First-principles data

With PBEsol, we obtain for Pb4MgSe2Te3 (space group I4mm, no. 107) a V/N of 30.1 Å³/atom.